| Compound | Space group | System | Theory | Remark | Result |
|---|---|---|---|---|---|
| OH-covered Cu2O(100) (5.6 bridging OH per nm²), a model for native Cu oxide | - | reaction MoOF4 → MoOF3* + F*, surface cell area 1.43 nm² | HSE06-D3(BJ)//r²SCAN+rVV10 | not checked against measurements | final-state energy with products adsorbed, relative to reactants at infinite separation -0.75 eV |
| cubic RhSi | #198 | - | PBEsol on rescaled r²SCAN geometries | not checked against measurements | area-normalised bulk conductance in the ballistic limit ([10-1] direction, 300 K) 0.101 ×10¹⁵ S/m² |
| pseudomorphic Zn on bare TaC(100) | - | - | RPBE | the same calculation in r2SCAN+rVV10 missed its lab check on wetting; a layer relaxed to another structure in this method | formation energy per atom of monolayer 2 relative to the unstrained bulk metal -0.03 eV; formation energy per atom of monolayer 3 relative to the unstrained bulk metal 0.00 eV |
| rock salt Al0.67Sc0.33N with compensating vacancies on 4.17% of the cation sites and compensating vacancies on 4.17% of the N sites | - | zero stress, one Al30Sc16N46 special quasirandom structure (SQS) | HSE06 on r²SCAN+rVV10 geometries | this method missed its lab check | calculated band gap E_g (counting any defect levels) 2.48 eV |
| a 2-atom Rh cluster on fluorinated α-Al2O3(0001), with 15.3 bridging F per nm² | - | unreacted with the surface | rev-vdW-DF2 | the same calculation in r2SCAN+rVV10 missed its lab check; the flat form isn't level | energy of the heaped or upright form less the flat-lying form -0.02 eV |
| beta-Si3N4 | P63/m | interstitial Ir, net spin 0 μB at charge +3 and 1 μB at charge +2 | DFT (r2SCAN) | such energies were too low in their lab check | photon energy of vertical emission on electron capture at charge +3, if radiative 3.93 eV; vertical valence-band-to-defect transition energy, initial charge +3 1.06 eV |
| monoclinic YAl3N4 | #8 | Mo_Al, alloy with ordered site occupancy, 2a crystallographic site with 4 adjacent nitrogen atoms, 1.95 Å away on average, μ_i set to the energy per atom of each pure element | rev-vdW-DF2 with HSE06 band edges | not checked against measurements | defect formation energy E^f for a mid-gap Fermi level 2.95 eV; stable charge state q at midgap E_F 2 e |
| amorphous In-Ga oxide (In:Ga = 1:1) | - | O atom (neighbours Ga at 1.84 Å (which has 4 O), Ga at 1.88 Å (5 O), In at 2.24 Å (5 O); 3.86 Å from the defect) at an O vacancy (charge +2; the missing O was bonded to 2 In and 1 Ga; nearest metals In at 2.1 Å, In at 2.7 Å, Ga at 3.0 Å, Ga at 3.1 Å and Ga at 3.2 Å), 1 eV broadening, energy scale calibrated to ZnO's measured peak | LAK with a full core hole on r²SCAN geometries | not checked against measurements; a learned potential made the glass; includes a lasting rearrangement of the glass | maximum cross-section σ_max of the 1st of 2 O K-edge absorption peaks 1.03 Mb; maximum cross-section σ_max of O K-edge absorption peak 2 of 2 0.81 Mb |
| Ru(0001) with 1 ML of H in fcc sites | - | N atom (bonded to 2 C and Zr; one of 3 alike) of intact adsorbed Zr(NMe2)4, coverage = 0.99/nm2 | RPBE ΔSCF on r²SCAN+rVV10 geometries | not checked against measurements; partly dissociated, with a bond stretched by over 18%; a bond of the surface opens; the hole is probably overscreened in this small cell; a charge-transfer final state, so the main line may lie higher | N 1s core-electron binding energy shift ΔCEBE relative to N with 2 C and Zr as bonded neighbours in Zr(NMe2)4 vapour, after adding the work function of the surface without the adsorbate -0.36 eV |
| polar orthorhombic (Pca21) ZrO2 with B on 6.25% of the cation sites and compensating vacancies on 1.56% of the O sites | - | stress-free, one quasi-random Zr30B2O63 cell, single domain, axis 1 the long one and 3 along the polarization as counted from fluorite | r²SCAN+rVV10 | not checked against measurements | elastic constant C11 343 GPa; elastic constant C22 348 GPa; elastic constant C33 345 GPa; elastic constant C23 126 GPa; elastic constant C13 115 GPa; elastic constant C12 139 GPa |
| the gas-phase abstraction Al(CH3)2Cl + SiCl3 → Al(CH3)2 + SiCl4 | - | - | PBE0-D3(BJ) on a saddle from the learned potential OrbMol-v2 | not checked against measurements; DFT didn't confirm this saddle | relative electronic energy of the doublet TS (separated reactants = 0) -1.9 kJ/mol |
| outward diffusive transport of H at the mixed Ni–Si termination of NiSi(111) | - | axes b < a < c, the most weakly bound atom of an adsorbed layer of 10.4 H atoms/nm² (8 per cell), with the others left on the surface, from its most stable site 2.15 to 4.3 Å deep to that up to 2.15 Å deep | BEEF-vdW on rescaled rev-vdW-DF2 geometries | not checked against measurements | effective barrier for the overall process, ZPE not included 0.37 eV |